First-principles data

AgLa<sub>3</sub>SiS<sub>7</sub> in P6<sub>3</sub>, at 300 K | r2SCAN meta-GGA | κ<sub>ph</sub>: 2.3 W/(m·K) | lattice thermal conductivity κ<sub>l</sub> in the absence of isotopic disorder: 2.3 W/(m·K) | κ<sub>lat</sub> (grain size 100 nm): 1.7 W/(m·K) | phonon thermal diffusivity D<sub>ph</sub>: 1.4 mm²/s | C<sub>V</sub> per unit volume: 1.62 MJ/(m³ K) | heat-capacity-weighted anharmonic linewidth (% of frequency): 2.0
Hf<sub>2</sub>PSe<sub>2</sub> in R-3m | r2SCAN meta-GGA | plasma energy ħω_p along a: 4.6 eV | ħω_p,c: 1.1 eV
Pb7SnTe8 in Fm-3m | r2SCAN meta-GGA | slope of E<sub>g</sub>(T) at T = 300 K: 0.17 meV/K | zero-point renormalization of the band gap: -13 meV | vibrational correction to the energy gap at 300 K including zero-point motion: 34 meV | change in band gap from 0 to 300 K: 47 meV | directionally averaged high-frequency permittivity: 25.50
α-Na2S2 in P-62m, electrons | HSE06 with spin–orbit coupling | thermopower S with 1e+18 carriers/cm³ at 600 K: -616 μV K⁻¹ | thermopower S with 1e+19 carriers/cm³ at 600 K: -419 μV K⁻¹ | thermopower S with 1e+20 carriers/cm³ at 600 K: -238 μV K⁻¹ | thermopower S with 1e+21 carriers/cm³ at 600 K: -114 μV K⁻¹
Sn<sub>2</sub>RbCl<sub>5</sub> in I4/mcm, electron carriers | r²SCAN with spin–orbit coupling | thermopower S with 1e+18 carriers/cm³ at 600 K: -601 μV K⁻¹ | thermopower S with 1e+19 carriers/cm³ at 600 K: -404 μV K⁻¹ | thermopower S with 1e+20 carriers/cm³ at 600 K: -216 μV K⁻¹ | thermopower S with 1e+21 carriers/cm³ at 600 K: -108 μV K⁻¹
Ba6Te5Se in C2/m | r²SCAN and r²SCAN+rVV10 | highest infrared-active longitudinal optical mode frequency: 147 cm^-1
VTl<sub>3</sub>O<sub>4</sub> in Imm2 | HSE06 hybrid DFT | high-frequency dielectric constant: 4.95 | refractive index n: 2.23 | optical birefringence: 0.093 | sub-gap reflectivity R: 0.144 | electronic dipole polarizability: 21.4 Å³ per formula unit
GaCu<sub>2</sub>TbSr<sub>2</sub>O<sub>7</sub> in Ima2 | r2SCAN meta-GGA | O a-axis RMS displacement at 298 K: 0.092 Å | b-axis RMS displacement of O at 298 K: 0.088 Å | root mean square atomic displacement (O, ∥ c, 298 K): 0.087 Å
Zr<sub>3</sub>InF<sub>15</sub> in R-3c | r2SCAN meta-GGA | maximum phonon frequency: 642 cm^-1 | arithmetic mean of the phonon frequencies: 294 cm^-1 | Debye temperature θ<sub>D</sub> from the average phonon frequency: 565 K | widest phononic band gap: 33 cm^-1 | zero-point vibrational energy: 54.8 meV/atom | mass-specific isochoric heat capacity at 298 K: 0.584 J/g·K
Mg<sub>2</sub>SiO<sub>4</sub> in Cmc2<sub>1</sub> | r2SCAN meta-GGA | energy above the convex hull: 208 meV/atom | cohesive energy E<sub>c</sub>: 5.65 eV/atom | density ρ: 3.85 g/cm3; vs lab value: Mg2SiO4 (forsterite, Pnma): density = 3.22 g/cm³ (specific gravity)
Ca3Mg2Cu2P4 in P-3m1, at 600 K | r2SCAN meta-GGA | wavenumber below which vibrational modes carry 50% of the heat current: 83 cm^-1 | wavenumber below which vibrational modes carry 90% of the heat current: 171 cm^-1
kutnahorite (CaMnC<sub>2</sub>O<sub>6</sub>) | r²SCAN+U and HSE06 | frequency of the strongest IR mode: 1409 cm^-1 | intensity of the strongest IR band: 6085 km/mol | summed IR intensity ΣI_IR: 7849 km/mol | highest infrared-active longitudinal optical mode frequency: 1568 cm^-1